Simulation summary

At the r2SCAN on r2SCAN+rVV10 geometries level, a surface O atom (bonded to H and Hf, and to Ga of the adsorbate; accepting an H bond from O; 0.1 Å above the adsorbate-free surface's top heavy atom) beside intact adsorbed GaEt3 on hydroxyl-covered monoclinic HfO2(-111) with OH densities of 2.3 nm⁻² (terminal) and 2.3 nm⁻² (bridging) (coverage 0.76 × 10¹⁴ cm⁻²) shows a ground-state Bader charge of O of -1.31 e and a final-state Bader charge of O, including the core-hole charge of -0.94 e.
At the r2SCAN on r2SCAN+rVV10 geometries level, a surface O atom (bonded to H and Si, and to Al of the adsorbate; 0.1 Å above the adsorbate-free surface's top heavy atom) beside intact adsorbed AlCl on α-cristobalite SiO2(101) with 4.9 Q³ silanols/nm² (coverage 0.61 × 10¹⁴ cm⁻²) (remark: at best metastable, as a reacted form is lower) shows a ground-state Bader charge of O of -1.57 e and a final-state Bader charge of O, including the core-hole charge of -1.11 e.